Calculated properties

compound & system & method & remark & result \\
\hline
amorphous Si$_{40}$O$_{40}$N$_{18}$C$_{10}$H$_{14}$ cell representing SiOCN with 11 at.% H & reaction Si-O + HBr → Si-Br + H-O of one molecule with one Si-O bond, at one 1.64 Å bond picked as typical, with the attacked Si bonded to 2 O and 2 C, and the leaving O to 2 Si at an angle of 120° to the bond, with the molecule beside it, before it reacts & r2SCAN+rVV10 & the glass is a bond-switching model & Bader charge on the attacked Si atom 2.98 e; Bader charge of the leaving oxygen -1.64 e; Bader charge on the Br atom of the molecule -0.08 e; Bader charge on the transferred H atom 0.12 e \\
glassy Hf$_2$Si$_2$O$_5$N$_2$ & reaction Si-O + HCl → Si-Cl + H-O of one molecule with one Si-O bond, at one 1.61 Å bond picked for a low transition state, with the attacked Si bonded to 3 O and 1 N, and the leaving O to 2 Si at an angle of 176° to the bond, before the molecule comes & r2SCAN+rVV10 & a learned potential made the glass & Bader charge on the attacked Si atom 3.22 e; Bader charge of the leaving oxygen -1.64 e \\
phosphosilicate glass with one P to eight Si (modelled as Si32P4O74) & reaction Si-O + H2S → Si-SH + H-O of one molecule with one Si-O bond, at one 1.62 Å bond picked as typical, with the attacked Si bonded to 4 O, and the leaving O to 2 Si at an angle of 148° to the bond, at the transition state & r2SCAN+rVV10 & the glass is a bond-switching model & Bader charge on the attacked Si atom 3.18 e; Bader charge of the leaving oxygen -1.52 e; Bader charge on the S atom of the molecule -0.52 e; Bader charge on the transferred H atom 0.51 e \\
SiO$_2$ (amorphous, densified) & reaction Si-O + HCl → Si-Cl + H-O of one molecule with one Si-O bond, at one 1.65 Å bond picked for a low transition state, with the attacked Si bonded to 4 O, and the leaving O to 2 Si at an angle of 116° to the bond, in the product & r2SCAN+rVV10 & the glass is a bond-switching model & Bader charge on the attacked Si atom 3.20 e; Bader charge of the leaving oxygen -1.48 e; Bader charge on the Cl atom of the molecule -0.75 e; Bader charge on the transferred H atom 0.67 e \\
amorphous SiOₓ with x = 1.75 (modelled as Si40O70) & reaction Si-Si + NH3 → Si-NH2 + H-Si of one molecule with one Si-Si bond, at one 2.37 Å bond picked for a low transition state, with the attacked Si bonded to 3 O and 1 Si, and the leaving Si to 3 O and 1 Si at angles of 107°, 110° and 112° to the bond, in the product & r2SCAN+rVV10 & the glass is a bond-switching model & Bader charge on the attacked Si atom 3.23 e; Bader charge of the leaving silicon 3.13 e; Bader charge on the N atom of the molecule -1.64 e; Bader charge on the transferred H atom -0.67 e \\
porous low-k organosilicate glass (SiCOH) with two methyl groups per three Si atoms (simulated as Si$_{27}$C$_{18}$O$_{45}$H$_{54}$) & reaction Si-CH3 + CH3OH → Si-OCH3 + CH4 of one molecule with one Si-CH3 bond, at one 1.84 Å bond picked as typical, with the attacked Si bonded to 3 O and 1 C, and the leaving C to 3 H and 1 Si at angles of 111°, 111° and 111° to the bond, in the product & r2SCAN+rVV10 & the glass is a bond-switching model & Bader charge on the attacked Si atom 3.26 e; Bader charge on the O atom of the molecule -1.39 e \\
glassy CaMgSi$_2$O$_6$ & reaction Si-O + HF → Si-F + H-O of one molecule with one Si-O bond, at one 1.65 Å bond picked as typical, with the attacked Si bonded to 4 O, and the leaving O to 2 Si at an angle of 121° to the bond, in the product & r2SCAN+rVV10 & a learned potential made the glass; other bonds change too & Bader charge on the attacked Si atom 3.23 e; Bader charge of the leaving oxygen -1.50 e; Bader charge on the F atom of the molecule -0.87 e; Bader charge on the transferred H atom 0.66 e \\
glassy La$_2$Si$_2$O$_7$ & reaction Si-O + HF → Si-F + H-O of one molecule with one Si-O bond, at one 1.64 Å bond picked for a low product, with the attacked Si bonded to 4 O, and the leaving O to 1 Si and 2 La at angles of 96° and 108° to the bond, before the molecule comes & r2SCAN+rVV10 & a learned potential made the glass & Bader charge on the attacked Si atom 3.20 e; Bader charge of the leaving oxygen -1.52 e \\
glassy Si$_4$O$_5$N$_2$ & reaction Si-O + HCl → Si-Cl + H-O of one molecule with one Si-O bond, at one 1.61 Å bond picked as typical, with the attacked Si bonded to 2 O and 2 N, and the leaving O to 2 Si at an angle of 167° to the bond, with the molecule beside it, before it reacts & r2SCAN+rVV10 & a learned potential made the glass & Bader charge on the attacked Si atom 3.19 e; Bader charge of the leaving oxygen -1.66 e; Bader charge on the Cl atom of the molecule -0.34 e; Bader charge on the transferred H atom 0.34 e \\
H-free a-SiO_xC_y with 9 at.% C (cell composition Si$_{42}$C$_{10}$O$_{64}$) & reaction Si-C + H2S → Si-SH + H-C of one molecule with one Si-C bond, at one 2.05 Å bond picked for a low transition state, with the attacked Si bonded to 2 O and 2 C, and the leaving C to 4 Si at angles of 100°, 101° and 113° to the bond, at the transition state & r2SCAN+rVV10 & the glass is a bond-switching model & Bader charge on the attacked Si atom 2.89 e; Bader charge of the leaving carbon -2.59 e; Bader charge on the S atom of the molecule -0.26 e; Bader charge on the transferred H atom 0.14 e \\
amorphous Si$_{46}$N$_{32}$C$_{26}$H$_{28}$ (SiCN:H, [H] = 21 at.%) & reaction Si-N + H2 → Si-H + H-N of one molecule with one Si-N bond, at one 1.81 Å bond picked as typical, with the attacked Si bonded to 3 N and 1 C, and the leaving N to 3 Si at angles of 113° and 121° to the bond, at the transition state & r2SCAN+rVV10 & the glass is a bond-switching model; other bonds change too & Bader charge on the attacked Si atom 2.97 e; Bader charge of the leaving nitrogen -2.12 e; Bader charge of the molecule-derived attacking H -0.49 e; Bader charge on the transferred H atom 0.32 e \\